DFT results

HISS run on N dangling bond (backed by three Al) with O in place of the N near the interface of Al2O3 on Al0.25Ga0.75N(0001), 1.3 Å inside Al₀.₂₅Ga₀.₇₅N from interface 2, Al₂O₃/Al₀.₂₅Ga₀.₇₅N on the (0001̄) N face (remark: one site in one model; the same calculation in HSE06 missed its lab check) finished: (+1/0) charge transition level above the VBM of Al₀.₂₅Ga₀.₇₅N = 1.22 eV
TASK run on vacant N site near the interface of Si₃N₄ on both polar faces of Al₀.₂₅Ga₀.₇₅N, interface 2, Al₀.₂₅Ga₀.₇₅N (0001̄) (N face)/amorphous Si₃N₄, d = 3.7 Å into the Si₃N₄, site bonded to 3 Si atoms (remark: one site in one model; includes a wider rearrangement of the stack; the carrier is trapped on other atoms nearby; the defect moves or rebonds away from this site; not converged with the cell's size; the same calculation in HSE06 missed its lab check) finished: (+3/0) charge transition level above the VBM of Al₀.₂₅Ga₀.₇₅N = 1.21 eV